Computed values

Task: estimate the LAK on r2SCAN geometries result for a Zn atom (bonded to 4 O; 3.98 Å from the defect) at an O vacancy (charge 0; the missing O was bonded to 1 In and 3 Zn; nearest metals In at 1.9 Å, Zn at 2.0 Å, Zn at 2.5 Å, Zn at 2.6 Å and Zn at 3.3 Å) in In-Zn-O in the amorphous phase (In:Zn at. ratio 1:2) (remark: such values missed their lab check; a learned potential made the glass; the structure isn't a minimum in HSE06; includes a lasting rearrangement of the glass).
Answer: quadrupole coupling C_Q of ⁶⁷Zn 22.9 MHz

Q: What does rev-vdW-DF2 give for a single Pd adatom on bare monoclinic HfO2(-111) (unreacted with the surface) (remark: the same calculation in r2SCAN+rVV10 missed its lab check)?
A: The binding energy against the free atom (positive if bound) is 2.05 eV.

Task: estimate the transition-state theory on ωB97M-V//r2SCAN+rVV10 result for HfCl4 adsorbed on a full inhibitor layer of (3-aminopropyl)triethoxysilane (bound by APTES + H* → SiC7H18NO2* + C2H6O; 1.4 per nm²) on amorphous SiO2 with 4.1 OH per nm² (1.45 nm² cell) (remark: not checked against measurements; one patch of a glass that a learned potential made; the slab has a lower form; with estimated vibrations).
Answer: Arrhenius activation energy of molecular desorption (250 °C) 1.02 eV, log10 of the rate constant of molecular desorption in s⁻¹ (150 °C) 5.8, log10 of the rate constant of molecular desorption in s⁻¹ (250 °C) 8.2 and log10 of the rate constant of molecular desorption in s⁻¹ (350 °C) 9.7

Q: What does r2SCAN+rVV10 give for the adsorbed Se atom on suspended monolayer GeSe with the puckered, black-phosphorus-like structure (remark: an unsure charge correction; such values missed their lab check)?
A: The transition level above valence band (0/-2) is 1.45 eV, the transition level below conduction band (0/-2) is 0.16 eV and the transition level relative to the vacuum level (0/-2) is -3.54 eV.

Q: What does DFT (r2SCAN) give for a Cu dopant on a Hf site in HZO (Pc, monoclinic) (μ_tot(q = +1) = 4 μB, μ_tot(q = 0) = 3 μB) (remark: one charge is never the lowest (negative U); the same atoms are lower as another defect; the spin is unsure; one charge would lose its carrier to a band; such values missed their lab check)?
A: The effective phonon energy (charge +1, along the +1/0 configuration coordinate) is 20 meV, the relaxation energy (charge 0, from the geometry of charge +1) is 0.62 eV, the Huang Rhys factor (charge 0, from the geometry of charge +1) is 16, the effective phonon energy (charge 0, along the +1/0 configuration coordinate) is 27 meV and the emission width at 0 K (electron capture at charge +1) is 0.43 eV.

Q: What does optB88-vdW//r2SCAN+rVV10 give for the reaction Ru(dmpd)2 → C14H21Ru* + H* (by C-H scission; Ru(dmpd)2 = bis(2,4-dimethylpentadienyl)ruthenium) on bare C54-TiSi2(001) (1.57 nm² cell) (remark: not checked against measurements; other bonds change too; the slab has a lower form)?
A: The reaction energy (from the separated reactants to the adsorbed products, with the surface annealed) is -2.82 eV.

Task: estimate the r2SCAN with half a core hole result for an O atom (neighbours In at 2.14 Å (which has 6 O), In at 2.18 Å (5 O), In at 2.18 Å (6 O), In at 2.21 Å (5 O)) in amorphous InGaZnO_x (In/Ga/Zn molar ratio 3/1/1) (no defects, quench #1, broadening = 1 eV, energy calibrated to expt. ZnO peak) (remark: not checked against measurements; a learned potential made the glass).
Answer: peak cross-section of the O K-edge absorption (1st of 2 peaks) 1.11 Mb and peak cross-section of the O K-edge absorption (2nd of 2 peaks) 0.88 Mb

Task: estimate the PBEsol on r2SCAN geometries result for Cu diffusing by the vacancy mechanism in RuTi (Pm-3m, cubic) (occupying the Ru lattice site, associated with a missing Ru atom) (remark: not checked against measurements; an upper bound; activation energies built on it missed their lab check).
Answer: migration barrier (in all three dimensions) 3.96 eV and top of the highest hop in which the guest moves (above the lowest guest-vacancy pair) 3.28 eV